1. amorphous Ga-Zn oxide (Ga:Zn = 1:1), Zn atom (bonded to 4 O; 2.98 Å from the defect) at interstitial H (charge -1; as a hydroxyl; nearest metals Zn at 2.4 Å, Zn at 2.5 Å, Ga at 2.6 Å, Zn at 2.7 Å and Ga at 2.9 Å): HSE06 on r²SCAN geometries (remark: such values missed their lab check; a learned potential made the glass; metals trap two of the electrons) ⁶⁷Zn quadrupole coupling constant (C_Q) 29.4 MHz
2. perovskite cell of 8 SrTiO3 units with co-substitution of 2 Sr by Ba and 2 Ti by Zr, a single unstressed quasi-random cell: HSE06 on r²SCAN+rVV10 geometries (remark: not checked against measurements) relative energy ΔE referenced to 0.75 perovskite SrTiO3 and 0.25 perovskite BaZrO3 123.3 meV per formula unit
3. zinc-blende ZnSe in F-43m, Cl on Se's site next to interstitial H, charge 0, atom: Se with 4 Zn at 2.44 to 2.47 Å, 4.0 Å from the defect: PBEsol ΔSCF on r²SCAN geometries (remark: such values missed their lab check, which had only other elements) ΔEB(Se 3d) relative to the perfect crystal 0.09 eV
4. first transition state in the aqueous cleavage of the Si-C bond of SiF3-CH2Si(OH)3 (a cluster model of SiC or SiCO) by HF2⁻, 3 further explicit waters, etchant at 1 mol/L, associative path; at this point: Si-F forms and H transfer: ωB97M-V/SMD//B3LYP-D4 Wiberg bond index of the Si–C bond to the leaving group 0.81, intrinsic atomic orbital (IAO) charge on the Si center 1.97 e, IAO atomic charge on the departing C atom -1.20 e, Si-F Wiberg bond order (forming bond) 0.19
5. OH/H-terminated AlN(10-10) (one OH on each surface Al, one H on each surface N), band of the bend of OH bonded to Al (mixed with the Al-O stretch of OH bonded to Al; 3 modes per cell) at the reacting site before the step O-H* + SiMe3(NMe2) → O-SiMe3* + HNMe2, slab model with a cell area of 0.9 nm²: DFT (PBEsol) (remark: not checked against measurements; rough, from few k-points) total in-plane IR intensity per cell (both components added) 330 km/mol
6. diamond cubic silicon, complex formed by a substitutional aluminum impurity and a substitutional gold impurity, lowest-energy structure taken separately for each charge: HSE06 hybrid DFT (remark: the spin is unsure) charge-state transition level (+/0) referenced to the VBM 0.16 eV, pressure coefficient of ε(+1/0) − EV 0 meV/GPa, pressure coefficient of the energy separation from the (+1/0) level up to the CBM -18 meV/GPa
7. amorphous HfO2 with 6.7 OH per nm², Cl atom (in C2H6ClSi; bonded to Si; accepting an H bond from O) of reacted SiMe2Cl2 (split into C2H6ClSi (on O) and Cl (on Hf)), coverage 0.84 per nm²: PBEsol ΔSCF on r²SCAN+rVV10 geometries (remark: its lab check passed, but had no case like this; one small patch, and a learned potential made the glass; other products may be lower) Cl 2p3/2 core ionization energy (relative to the vacuum level of the surface with no adsorbate, calibrated using one experimental peak) 204.24 eV
8. excess Mg atom in borophosphosilicate glass with B/Si = 3/14 and P/Si = 2/14, Fermi level in the centre of the gap: PBEsol on r²SCAN geometries (remark: not checked against measurements; the glass is a bond-switching model; no lower charge was tried) thermodynamically stable charge state 0.00 e
9. (0001)-oriented β-Si3N4 with 6.0 NH2 and 6.0 NH surface species per nm², band of the antisymmetric N-H stretch of hydrogen-bonded NH2 bonded to Si (one mode per cell) at the reacting site after the step N-H* + Ru(EtCp)(dmpd) → N-Ru(EtCp)* + Hdmpd (dmpd = 2,4-dimethylpentadienyl), slab model with a cell area of 1.5 nm²: DFT (PBEsol) (remark: not checked against measurements; the product may have lower forms; rough, from few k-points) total in-plane IR intensity per cell (both components added) 610 km/mol
10. polar Pca2_1 ZrO2(001) slab between the Ti faces of two TiN(111) electrodes shorted together, 8 cation planes thick, rock-salt TiN strained to fit the film, abrupt single-domain model, polarization counted from cubic fluorite, with 1/2 O added and 1/2 H added for each outermost cation at its top interface, at the top electrode: RPBE on r²SCAN+rVV10 geometries (remark: the same calculation in r2SCAN+rVV10 missed its lab check; a band edge is near the Fermi level in r2SCAN+rVV10, so carriers may spill into the film; electrons in the film probably pin an interface's barrier; includes any change in the interface's bonding) change in electron barrier height on polarisation reversal (pointing away from the electrode minus towards it) 0.11 eV
11. bare (110)-oriented tungsten surface, N atom (in C12H30MoN4; bonded to C and Mo, and to W of the surface; one of 2 alike) of reacted Mo(NtBu)2(NMe2)2 (split into C10H24MoN3 (on W) and C2H6N (on W)), coverage 0.67 × 10¹⁴ cm⁻²: PBEsol ΔSCF on r²SCAN+rVV10 geometries (remark: its lab check passed, but had no case like this; other products may be lower) N 1s core-level binding energy relative to EF (calibrated against one experimental peak) 397.17 eV
12. 3.3 H atoms nm⁻² on initially bare Si0.5Ge0.5(100) with p(2×2) buckled dimers, in-plane supercell area: 1.23 nm2: r²SCAN+rVV10 (remark: one random arrangement of the alloy; this method missed its lab check on level shifts) change in vacuum level on surface modification, aligned to the potential in the slab interior -0.14 eV
13. single quintuple layer of In2SSe2 in the α-In2Se3 type with S-In-Se-In-Se atomic sheets from the bottom, centred-middle-anion AbCaB stacking, both metals sixfold, clamped to the polar lattice, referenced to the polar form with its fourfold metal below: DFT (PBEsol) (remark: not checked against measurements) relative energy (polar phase set to zero) 7.21 meV per 5-atom cell
14. reaction of H3PO4 with Hf(OH)3–OHf(OH)3 (model compound for HfO2) that cleaves the Hf–O linkage in aqueous solution, 2 additional explicit waters, etchant concentration 1 mol/L, via initial coordination of the entering group to the metal: ωB97M-V/C-PCM//B3LYP-D4 (remark: this method missed its lab check; includes the metal's uptake of water; the metal may hold too few waters; forms with a further bridge, which can be much lower, were left out) Gibbs energy of the fourth intermediate relative to the separated reactants, with the bond whole and a new group other than water on the metal, 25 °C -184.2 kJ mol⁻¹, G_rel of the 5th TS (Hf-O bond scission, T = 25 °C, referenced to separated reactants) -130.0 kJ mol⁻¹, G_rel of the product complex (25 °C, reference: infinitely separated reactants) -128.1 kJ mol⁻¹
15. Si vacancy near the interface of SiO2 on the polar faces of 4H-SiC (model 4), 6.4 Å from the SiO2/4H-SiC(000-1) interface (C face, interface 2), on the SiC side, site bonded to 4 C: HSE06 hybrid DFT (remark: one site in one model; this method missed its lab check) ε(-1/-2) − E_VBM, 4H-SiC 2.45 eV, -1/-2 defect level measured down from the conduction-band bottom of 4H-SiC 0.68 eV, defect level (-1/-2) above EV of a-SiO2 4.99 eV, trap depth below the conduction band of amorphous SiO2, -1/-2 transition 2.48 eV, ε(-2/-3) − E_VBM, 4H-SiC 2.81 eV, -2/-3 defect level measured down from the conduction-band bottom of 4H-SiC 0.32 eV
16. amorphous-phase WO3, reaction W-O + HF → W-F + H-O of one molecule with one W-O bond, at one 1.71 Å bond picked for a low transition state, with the attacked W bonded to 5 O, and the leaving O to 1 W: rev-vdW-DF2 on r²SCAN+rVV10 geometries (remark: the same calculation in r2SCAN+rVV10 missed its lab check on reaction energies; a learned potential made the glass; other bonds change too; its cells are open ones, with large voids; the search is unsure in glasses with a metal; the attacked bond doesn't fully break) ΔEr with respect to the isolated gas molecule and the empty glass host (exothermic if < 0) -1.23 eV
17. cubic Y2O3 in Ia-3, Zn on Y's site, charge +1, spin 1, on the Y site with 6 O at a mean 2.28 Å, about C2 symmetry, nucleus: O with 3 Y at 2.26 to 2.36 Å, with the most spin, mean of 2 alike: HSE06 hybrid DFT (remark: a lower, rearranged state exists) integrated p spin density inside the atomic PAW sphere 0.661 electrons
18. amorphous In-Ga-O with In:Ga = 1:5, Ga atom (bonded to 5 O at 1.85 to 2.23 Å), defect-free quenched configuration #5: LAK on r²SCAN geometries (remark: such values missed their lab check; a learned potential made the glass) ⁷¹Ga quadrupole coupling C_Q (eQV_zz/h) 8.9 MHz
19. CH3/Ru(0001) precovered with dmbd at a density of 1.3 nm⁻², 1.59 nm² cell, dmbd: 2,3-dimethylbutadiene: optB88-vdW//rev-vdW-DF2 (remark: the same calculation in rev-vdW-DF2 missed its lab check on clean surfaces) E_ads (negative if bound) -2.20 eV
20. compacted amorphous SiO2, reaction Si-O + H2 → Si-H + H-O of one molecule with one Si-O bond, one bond selected for low ETS, r = 1.65 Å, CN(attacked Si) = 4 O, CN(leaving O) = 2 Si, θ(Si–O–Si) = 124°: PBE0-D3(BJ) on r²SCAN+rVV10 geometries (remark: the glass is a bond-switching model) calculated band gap Eg at Γ of the pristine host (no molecule present) 8.19 eV, calculated zone-centre energy gap of the cell before the neighbouring molecule reacts 8.25 eV, calculated transition-state band gap at Γ 7.77 eV, calculated cell bandgap at the Γ point after the reaction 7.90 eV
21. model 3 of an H-containing O vacancy near the interface of SiO2 on Si(001), Si side of interface 1, d = 0.3 Å: HSE06 hybrid DFT (remark: one site in one model; this method missed its lab check) E(+1/-1) − EV, with EV of Si 0.77 eV
22. Cl-terminated Ge(111) (one Cl per top Ge atom) with 1.6 Cl per nm² additionally adsorbed, removal of one surface atom as GeCl(g), in-plane supercell area: 1.25 nm2: rev-vdW-DF2//r²SCAN+rVV10 (remark: not checked against measurements; a rebuilt layer, which a real surface needn't reach; an upper bound) E_rem, lowest value among the sites found, any ligands sourced from the surface 3.08 eV
23. bond scission in Al(CH3)3* to give Al(CH3)2* and CH3* on Al-terminated Al3Ti(110) with a pre-existing Ti adlayer of 17.9 atoms per nm², periodic surface cell of 1.4 square nanometres: harmonic transition-state theory on RPBE//rev-vdW-DF2 (remark: the surface itself rearranges; the program warned about an electronic state; an adsorbed state may be short-lived; it may split as it lands; no saddle was found on the path) log10 k_fwd (s⁻¹) at 200 °C 11.5, log10 k_fwd (s⁻¹) at 300 °C 11.8, log10 k_fwd (s⁻¹) at 400 °C 12.0
24. SiO2 on Si3N4, N atom (bonded to 1 N at 1.49 Å, 2 Si at 1.81 to 1.88 Å and 1 Al at 1.97 Å; bonded to the added Al; 2.7 Å into the amorphous Si3N4 from the interface) at a Si dangling bond (backed by three N) with Al in place of the Si (charge +2; 1.4 Å into the amorphous Si3N4 from the interface) in a stack: r²SCAN ΔSCF on HSE06 geometries (remark: atoms' shifts narrowly missed their lab check; one small model of the interface; atoms move off their sites) N 1s CLS vs. mean BE inside defect-free a-Si3N4 3.67 eV